Simulation summary

[r2SCAN+rVV10] a free-standing (101) film of 8 cation layers cut from polar orthorhombic (Pca21) HfO2, polar axis c, 1×2 cell, with 1 × (OH⁻ added on the positive face and H⁺ added on the negative face) per 73 Å² cell (remark: not checked against measurements): average bond length d_avg of O coordinated to 2 metal atoms at the surface with positive polarization charge = 2.00 Å, average net atomic charge (Bader) of oxygen with 2 cation neighbors at the polarization's positive face = -1.27 e, average bond length d_avg of O coordinated to 3 metal atoms at the surface with positive polarization charge = 2.12 Å, average net atomic charge (Bader) of oxygen with 3 cation neighbors at the polarization's positive face = -1.32 e, average cation–OH bond length for 2-fold coordinated OH on the positive polar surface = 2.22 Å, average Bader charge of OH coordinated to 2 cations on the positively polarized surface = -0.68 e
[r2SCAN+rVV10] freestanding (111)-oriented ZrO2 thin film 5 cation layers thick, cut from the ferroelectric orthorhombic Pca2_1 phase, polar axis ∥ c, double-sided H2O adsorption at 1 per 46 Å² per face (remark: not checked against measurements; it may have no barrier to the lower form; only metastable): average bond length d_avg of O coordinated to 2 metal atoms at the surface with positive polarization charge = 2.06 Å, average net atomic charge (Bader) of oxygen with 2 cation neighbors at the polarization's positive face = -1.31 e, average bond length d_avg of O coordinated to 3 metal atoms at the surface with positive polarization charge = 2.14 Å, average net atomic charge (Bader) of oxygen with 3 cation neighbors at the polarization's positive face = -1.33 e, average bond length d_avg of O coordinated to 4 metal atoms at the surface with positive polarization charge = 2.19 Å, average net atomic charge (Bader) of oxygen with 4 cation neighbors at the polarization's positive face = -1.35 e
[r2SCAN+rVV10] m-Hf0.5Zr0.5O2 (111) slab in vacuum (P21/c, 5 cation layers), alternating Hf and Zr planes, +1.5% biaxial strain, clean surfaces (remark: not checked against measurements): average surface M–O_2c bond length = 2.00 Å, average net atomic charge (Bader) of surface oxygen with 2 cation neighbors = -1.26 e, average surface M–O_3c bond length = 2.16 Å, average net atomic charge (Bader) of surface oxygen with 3 cation neighbors = -1.33 e, average surface M–O_4c bond length = 2.22 Å, average net atomic charge (Bader) of surface oxygen with 4 cation neighbors = -1.35 e